Calculated properties

## B$_3$NP$_2$ (P3m1)
PET-OMAD-S (machine-learned potential) results
E$_{form}$: -0.31 eV per atom

## NbZrN2 (P-6m2)
DFT-LDA results
E$_{form}$: -1.78 eV per atom

## Cu$_2$NiPbS$_4$ (I$\bar{4}$)
DFT-LDA results
remark: doubtful: it includes the strain energy of another functional's geometry
E$_{form}$: -0.36 eV per atom

## GaIn$_3$Se$_4$ (I$\bar{4}$2m)
GGA-PBE results
E$_{form}$: -0.47 eV per atom

## MnO$_3$Zr (R3c)
r²SCAN results
remark: not the ground state; doubtful: it includes the strain energy of another functional's geometry
E$_{form}$: -3.01 eV per atom

## CHfTaW (P$\bar{6}$m2)
r²SCAN results
E$_{form}$: -0.22 eV per atom

## TiNiSi2 (P4/mmm)
MACE-MPA-0 (machine-learned potential) results
E$_{form}$: -0.54 eV per atom

## CdH$_2$O$_4$Sn (Pm)
GGA-PBEsol results
E$_{form}$: -1.37 eV per atom

## Pt$_5$S$_7$Se$_3$ (P3m1), P3m1 configuration, 10% heteroatomic pairs
rev-vdW-DF2 results
E$_{form}$: -0.44 eV per atom

## cubic O$_2$Zr (Fm$\bar{3}$m)
GGA-PBEsol results
E$_{form}$: -3.48 eV per atom
measured: O2Zr (monoclinic, P21/c): formation enthalpy = -261.5 kcal/mol, or -3.78 eV/atom (298 K)

## C$_2$Hf$_2$NTi (P3m1)
MACE-MPA-0 (machine-learned potential) results
E$_{form}$: -1.27 eV per atom

## Al$_2$CoIr (Fm$\bar{3}$m)
GGA-PBEsol results
E$_{form}$: -0.76 eV per atom

## Co2Ni2SiGe3 (Pm)
MACE-MPA-0 (machine-learned potential) results
E$_{form}$: -0.33 eV per atom

## BaHfO$_6$SrTi (P4$_2$/mmc)
SevenNet-l3i5 (machine-learned potential) results
E$_{form}$: -3.23 eV per atom

## fluorite-type H$_2$La, initially fluorite-type
PET-OMat-S (machine-learned potential) results
E$_{form}$: -0.66 eV per atom
measured: formation enthalpy = -49.6 kcal/mol (from dissociation pressures)

## HgPbS$_2$ (R$\bar{3}$m)
MACE-MPA-0 (machine-learned potential) results
E$_{form}$: -0.24 eV per atom

## AgCo$_2$Ir (P4/mmm)
GGA-PBE results
E$_{form}$: 0.37 eV per atom

## Co5Ni2Cu (P3m1)
GGA-PBE results
remark: doubtful: it includes the strain energy of another functional's geometry
E$_{form}$: 0.03 eV per atom

## Cu2SnWO6 (R-3)
DFT-LDA results
remark: doubtful: it includes the strain energy of another functional's geometry
E$_{form}$: -1.69 eV per atom

## Fe$_2$Mn$_2$Ni$_3$Pd (Pmmm)
MACE-MPA-0 (machine-learned potential) results
E$_{form}$: -0.04 eV per atom

## TaWVP3 (Cm)
vdW-DF-cx results
E$_{form}$: -0.76 eV per atom

## PbSb$_4$Te$_7$ (P$\bar{3}$m1)
DFT-LDA results
E$_{form}$: -0.16 eV per atom

## C$_2$HfSi (Pm)
PET-OMat-S (machine-learned potential) results
E$_{form}$: -0.30 eV per atom

## TlSe-type GaInSe$_2$ (I4/mcm)
SevenNet-l3i5 (machine-learned potential) results
remark: doubtful: it includes the strain energy of another functional's geometry
E$_{form}$: -0.50 eV per atom

## AlGa$_2$InO$_6$ (R3), R3 configuration, 23% heteroatomic pairs
GGA-PBEsol results
E$_{form}$: -2.15 eV per atom

## CuPt-type AlInP$_2$
r²SCAN results
remark: doubtful: it includes the strain energy of another functional's geometry
E$_{form}$: -0.54 eV per atom

## NbO$_6$RuSr$_2$ (I4/m)
GGA-PBEsol results
E$_{form}$: -2.56 eV per atom

## Ga3AlN4 (C2/m)
WC results
remark: doubtful: it includes the strain energy of another functional's geometry
E$_{form}$: -0.64 eV per atom

## AgAuBr$_2$O$_8$ (R3m)
PBE+D3(BJ) results
remark: doubtful
E$_{form}$: 0.43 eV per atom

## CsP$_2$Sb (Fd$\bar{3}$m)
GGA-PBE results
E$_{form}$: 0.40 eV per atom

## O$_6$Pb$_2$TiZr (R3m)
DFT-LDA results
E$_{form}$: -2.75 eV per atom

## AuNiSn$_2$ (P$\bar{3}$m1)
GGA-PBE results
E$_{form}$: -0.23 eV per atom